r2SCAN meta-GGA run on CaPtO3 (Cmcm) finished: formation energy = -1.8 eV per atom